DFT results

With DD-r2SCAN, we obtain for the (Si(Al) + Ca(Al)) complex in sapphire (aluminum oxide) (energetically preferred configuration in each charge state) (remark: the supercell may bias an open shell's anisotropy; not checked against measurements) a lowest principal elastic dipole moment at charge +1 and EF = Ev (positive sign: defect expands the lattice) of 11.5 eV, an intermediate principal component of the defect elastic dipole in charge state +1, Fermi energy at the valence-band maximum, positive for a defect that expands the host of 15.9 eV and a highest principal component of the elastic dipole tensor, P_max (charge state +1, Fermi level at the valence band maximum, positive for expansion of the host) of 19.6 eV.